Within MACE-MPA-0+D3(BJ) (machine-learned potential), Ag2S (P212121) is found to have a formation energy from the elements of -0.07 eV atom⁻¹. Measurements on Ag2S (α) find a formation enthalpy of -32.6 kJ/mol (298.15 K).
Zn5STe4 (R3m) was studied in LDA, where its formation energy from the elements equals -0.33 eV atom⁻¹.
Al₃Ta₃C₅ (P6₃/mmc) was studied in SevenNet-l3i5 (machine-learned potential), where its formation energy from the elements equals -0.36 eV atom⁻¹.
Within GGA-PBE, VCuLa₂S₆ (Fm3̄m) (remark: doubtful: it includes the strain energy of another functional's geometry) is found to have a formation energy from the elements of -1.11 eV atom⁻¹.
Within r²SCAN, PbCu₂GeS₄ (I4̄) is found to have a formation energy from the elements of -0.38 eV atom⁻¹.
Within GGA-PBEsol, Tl2Pb2CuO6 (I4/mmm) (remark: doubtful: it includes the strain energy of another functional's geometry) is found to have a formation energy from the elements of -0.80 eV atom⁻¹.
Within LDA, SiGe15 (P3m1) is found to have a formation energy from the elements of 0.01 eV atom⁻¹.
TiSnPb₂O₆ (P4mm) was studied in revPBE (remark: doubtful: it includes the strain energy of another functional's geometry), where its formation energy from the elements equals -1.67 eV atom⁻¹.
Within GGA-PBE, TaLiP₃O₁₀H (C2) (remark: doubtful: it includes the strain energy of another functional's geometry) is found to have a formation energy from the elements of -1.95 eV atom⁻¹.
Within GGA-PBE, W₄N₃ (I4/mmm) (remark: doubtful: it includes the strain energy of another functional's geometry) is found to have a formation energy from the elements of -0.05 eV atom⁻¹.
Sn₂CoSrO₆ (C2/c) was studied in PBE+U, where its formation energy from the elements equals -2.15 eV atom⁻¹.
Within PET-OMat-S (machine-learned potential), VPdNi (Imm2) is found to have a formation energy from the elements of -0.22 eV atom⁻¹.
Within r²SCAN, tetragonal TiPbO₃ (P4mm) (remark: doubtful: it includes the strain energy of another functional's geometry) is found to have a formation energy from the elements of -2.52 eV atom⁻¹. In experiments on TiPbO3 (P4mm), the formation enthalpy is -1198.7 kJ/mol (macedonite, 298.15 K).
CuPt (Pm3̄m) was studied in LDA, where its formation energy from the elements equals -0.09 eV atom⁻¹.
Within MACE-MPA-0 (machine-learned potential), Sn₂LaPbO₆ (R32) is found to have a formation energy from the elements of -2.01 eV atom⁻¹.
HgSrPI (Pmm2) was studied in PBE+D3(BJ), where its formation energy from the elements equals -0.79 eV atom⁻¹.